Computed values

At the LDA+U+SOC level, the Gd-Pt-Al compound GdPt₅Al₂ (space group I4/mmm) shows a magnetization M of 0.9 μ_B/atom.
According to LDA (VWN), the Sc-Ti-Fe-Re compound ScTiFe₂Re₂ (space group Imm2) has a magnetization M of 0.5 μ_B/atom.
At the HISS level, CaMnF₆ (calcium manganese fluoride) (space group R3̄) (uniaxial strain ∥ [0001]: -4.5%) shows a magnetization M of 0.4 μ_B/atom.
According to r2SCAN+rVV10, Ba2SrMn2O8 (space group R-3m) (-1.5% biaxial strain in the (0001) plane) has a magnetization M of 0.3 μ_B/atom.
According to r2SCAN, the Nb-Co-Sn compound NbCo₂Sn (space group Fm3̄m) has a magnetization M of 0.7 μ_B/atom. In experiments on it, the saturation moment per atom is 0.172 μB.
At the r2SCAN+D3(BJ) level, MgV₂Br₆ (magnesium vanadium bromide) (space group C2/m) (at the lattice parameters of MgV₂Cl₆) shows a magnetization M of 0.7 μ_B/atom.
According to PBEsol, Heusler TaNi₂Al (at the lattice parameters of HfNi₂Al) has a magnetization M of 0.0 μ_B/atom.
At the HSE06+D3(BJ) level, TiMo₂SnS₈ (titanium molybdenum tin sulfide) (space group P2/m) shows a magnetization M of 0.3 μ_B/atom.
At the PBEsol level, Fe₃Ge (iron germanide) (space group Pm3̄m) (under biaxial strain of +1.6% in the (001) plane) shows a magnetization M of 1.6 μ_B/atom. When unstrained Fe3Ge (cubic, Pm-3m) is measured, the saturation moment per atom is 1.65 μB.
According to LDA, Cu2Sb-type MnAlGe (space group P4/nmm) has a magnetization M of 0.6 μ_B/atom. Experimentally, it has a saturation moment per atom of 0.567 μB (Cu2Sb type).
According to HSE06, FeNi7 (space group Fm-3m) (on the lattice of FePd7) has a magnetization M of 1.3 μ_B/atom.
According to r2SCAN+rVV10, the V-Mn compound VMn₂ (space group C2/m) (at the lattice parameters of VMo₂) (remark: doubtful) has a magnetization M of 1.4 μ_B/atom.